Calculated properties

With Boltzmann equation in the hybrid HSE06, we obtain for rhombohedral ordered Mg0.8Hg0.2S (R3m, No. 160) a HSE06 BTE fraction of phonon thermal conductivity arising from intermode tunneling at room temperature of 2.11 %, a lattice thermal conductivity anisotropy ratio κ_max/κ_min at room temperature (BTE, HSE06) of 6.78, a HSE06 Boltzmann-transport lattice thermal conductivity κl along the poorest-conducting direction at room temperature of 1.63 W/m-K, a HSE06 mean relative line width of the phonon modes at room temperature from the Peierls-Boltzmann equation of 1.73 %, an average lattice thermal conductivity at room temperature from the Boltzmann transport equation (HSE06) of 7.90 W/m-K and a directionally averaged HSE06 κL at room temperature with 50 nm grains of 5 W/m-K.
With Boltzmann equation in the hybrid HSE06, we obtain for hexagonal vanadium sulfide VS (P6_3/mmc, No. 194) a HSE06 BTE fraction of phonon thermal conductivity arising from intermode tunneling at room temperature of 0.68 % and a HSE06 mean relative line width of the phonon modes at room temperature from the Peierls-Boltzmann equation of 0.74 %.
Calculations on monoclinic lanthanum yttrium oxide LaY7O12 (C2/c, No. 15) with Boltzmann equation in the hybrid HSE06 yield a HSE06 BTE fraction of phonon thermal conductivity arising from intermode tunneling at room temperature of 8.00 %, a lattice thermal conductivity anisotropy ratio κ_max/κ_min at room temperature (BTE, HSE06) of 1.01, a HSE06 lattice thermal conductivity along the least conductive direction at room temperature of 7.80 W/m-K, a HSE06 mean relative line width of the phonon modes at room temperature from the Peierls-Boltzmann equation of 1.60 % and an average lattice thermal conductivity at room temperature from the Boltzmann transport equation (HSE06) of 7.85 W/m-K.
Calculations on monoclinic CsCuPTeSe2 (P2_1/c, No. 14) with Boltzmann equation in the hybrid HSE06 yield a HSE06 BTE fraction of phonon thermal conductivity arising from intermode tunneling at room temperature of 31.00 %, a lattice thermal conductivity anisotropy ratio κ_max/κ_min at room temperature (BTE, HSE06) of 2.85, a HSE06 Boltzmann-transport lattice thermal conductivity κl along the poorest-conducting direction at room temperature of 0.20 W/m-K, a HSE06 mean relative line width of the phonon modes at room temperature from the Peierls-Boltzmann equation of 4.30 % and an orientation-averaged phonon thermal conductivity at room temperature calculated with the HSE06 hybrid functional of 0.36 W/m-K.